Calculated properties

PET-MAD-S 1.6 (machine-learned potential) gives LiNbP2 [R-3m] a formation energy of -0.69 eV/atom. DFT-PBE gives hexagonal Ti2NBr [P-6m2, no. 187] (+2% biaxial strain in the (0001) plane) a density of electronic states g(E) within roughly 0.2 eV on either side of the Fermi level of 0.702 states/eV per atom, a Fermi velocity averaged over the Fermi surface of 2.772 10⁵ m/s, a ΔE vs. the undeformed cell of 10.86 meV/atom and a half-trace of the in-plane stress tensor (compression negative) of 6.057 GPa. PET-MAD-S 1.6 (machine-learned potential) gives InBAsSb [Pmm2] (remark: doubtful: it relaxed to a cell whose proportions differ from the given one's by over 8%) an atomic volume of 22.6 Å^3/atom. revPBE predicts that tetragonal Sr2NbSnO6 [P4/mmm, no. 123] has a density of electronic states g(E) within roughly 0.2 eV on either side of the Fermi level of 0.331 states/eV per atom. DFT-PBEsol predicts that monoclinic CdZnNb2S7 [C2, no. 5] has a mean Nb-site bond distance (CN = 4) of 2.331 Å. PBE+D3(BJ) gives NiNbS4 [P-6m2] a density of electronic states g(E) within roughly 0.2 eV on either side of the Fermi level of 0.539 states/eV per atom. DFT-PBEsol gives cubic Co3Au [Pm-3m, no. 221] an elastic stiffness constant C44 of 138.1 GPa, a largest on-site spin moment of 1.684 Bohr magnetons, a Hill-averaged Poisson ratio of 0.285, a polycrystalline longitudinal sound velocity of 5.264 km s⁻¹, an aggregate shear-wave velocity V_S of 2.885 km s⁻¹ and a Debye temperature Θ_D from the average sound velocity of 417.4 K. DFT-PBEsol predicts that trigonal HgBe3S2Se2 [P3m1, no. 156] has a Debye temperature Θ_D from the average sound velocity of 351.0 K.